| Formula | Space group | Functional | Mean density of states in a window of roughly ±0.4 eV centred on EF [states/eV per atom] |
|---|---|---|---|
| orthorhombic MoRh2 | Pnma | BEEF-vdW | 0.720 |
| tetragonal PtAu2Cu4 | I4/mmm | LDA | 0.321 |